Task: estimate the strained cells' stresses (r2SCAN+rVV10) result for ordered Ga₀.₅Al₀.₅Te (R3m) (temperature: 600, bands: hse06, carriers: electrons, doping: 19).
Answer: longitudinal elastic constant supplied to AMSET 49 GPa

Task: estimate the strained cells' stresses (r2SCAN+rVV10) result for BiCdI₂ (P3̄m1) (temperature: 600, bands: hse06, carriers: electrons, doping: 19).
Answer: longitudinal elastic constant supplied to AMSET 32 GPa

Q: What does strained cells' stresses (r2SCAN+rVV10) give for HgW₂Se₄ (P3̄m1) (temperature: 600, bands: hse06, carriers: electrons, doping: 19)?
A: The longitudinal elastic constant supplied to AMSET is 81 GPa.

Task: estimate the strained cells' stresses (r2SCAN) result for Ru2ZnIn4Sn (P42/m) (temperature: 600, bands: hse06, carriers: holes, doping: 19).
Answer: longitudinal elastic constant supplied to AMSET 171 GPa

Q: What does strained cells' stresses (r2SCAN) give for BaAgScTe₃ (Cmcm) (temperature: 600, bands: hse06, carriers: electrons, doping: 19)?
A: The longitudinal elastic constant supplied to AMSET is 68 GPa.

Task: estimate the strained cells' stresses (r2SCAN) result for CdSbAs (I212121) (temperature: 900, bands: hse06, carriers: holes, doping: 19).
Answer: longitudinal elastic constant supplied to AMSET 63 GPa

Task: estimate the strained cells' stresses (r2SCAN) result for Sn₂SbTe₂ (R3m) (temperature: 300, bands: hse06, carriers: electrons, doping: 19).
Answer: longitudinal elastic constant supplied to AMSET 56 GPa

Task: estimate the strained cells' stresses (r2SCAN) result for AgAlGeSe₄ (I4̄) (temperature: 600, bands: hse06, carriers: holes, doping: 19).
Answer: longitudinal elastic constant supplied to AMSET 61 GPa

Q: What does strained cells' stresses (r2SCAN+rVV10) give for 2H-MoTe2 (P63/mmc)?
A: The longitudinal elastic constant supplied to AMSET is 79 GPa.

Q: What does strained cells' stresses (r2SCAN+rVV10) give for CdSb₂ (I4₁22) (temperature: 600, bands: hse06, carriers: holes, doping: 19)?
A: The longitudinal elastic constant supplied to AMSET is 57 GPa.

Q: What does strained cells' stresses (r2SCAN) give for Na2ZnPbSn4 (Cc)?
A: The longitudinal elastic constant supplied to AMSET is 62 GPa.

Q: What does strained cells' stresses (r2SCAN+rVV10) give for PbBi₂Te₄ (R3̄m) (temperature: 600, bands: hse06, carriers: holes, doping: 19)?
A: The longitudinal elastic constant supplied to AMSET is 62 GPa.

Q: What does strained cells' stresses (r2SCAN) give for Na₃HTe (P6₃/mmc)?
A: The longitudinal elastic constant supplied to AMSET is 46 GPa.

Task: estimate the strained cells' stresses (r2SCAN+U) result for Cd₂NiO₄ (P4₁22) (temperature: 600, bands: hse06, carriers: holes, doping: 19).
Answer: longitudinal elastic constant supplied to AMSET 185 GPa

Q: What does strained cells' stresses (r2SCAN+rVV10) give for KBiTe₂ (R3̄m) (temperature: 600, bands: hse06, carriers: holes, doping: 19)?
A: The longitudinal elastic constant supplied to AMSET is 53 GPa.

Task: estimate the strained cells' stresses (r2SCAN) result for TiAuIn (F4̄3m) (temperature: 300, bands: hse06, carriers: holes, doping: 19).
Answer: longitudinal elastic constant supplied to AMSET 181 GPa

Q: What does r²SCAN give for palladium dioxide (Fd3̄m) (temperature: 300, carriers: electrons, doping: 19)?
A: The longitudinal elastic constant supplied to AMSET is 152 GPa.

Q: What does strained cells' stresses (r2SCAN+rVV10) give for GeSbSe (Pnna) (temperature: 600, bands: hse06, carriers: electrons, doping: 19)?
A: The longitudinal elastic constant supplied to AMSET is 40 GPa.

Q: What does strained cells' stresses (r2SCAN+rVV10) give for Te₅S (C2) (temperature: 300, bands: hse06, carriers: holes, doping: 19)?
A: The longitudinal elastic constant supplied to AMSET is 40 GPa.

Q: What does strained cells' stresses (r2SCAN+rVV10) give for CuAsTeSe (Pnma) (temperature: 600, bands: hse06, carriers: holes, doping: 19)?
A: The longitudinal elastic constant supplied to AMSET is 71 GPa.

Q: What does strained cells' stresses (r2SCAN+rVV10) give for digallium pentatelluride (Cmc2₁) (temperature: 600, bands: hse06, carriers: holes, doping: 19)?
A: The longitudinal elastic constant supplied to AMSET is 37 GPa.

Task: estimate the strained cells' stresses (r2SCAN+rVV10) result for Ca₄SbBr₅ (P2/m).
Answer: longitudinal elastic constant supplied to AMSET 33 GPa

Q: What does strained cells' stresses (r2SCAN+U) give for wulfenite (lead molybdate) (temperature: 900, bands: hse06, carriers: electrons, doping: 19)?
A: The longitudinal elastic constant supplied to AMSET is 110 GPa.

Task: estimate the strained cells' stresses (r2SCAN+rVV10) result for MgTe2 (Pbca) (temperature: 600, bands: hse06, carriers: holes, doping: 19).
Answer: longitudinal elastic constant supplied to AMSET 73 GPa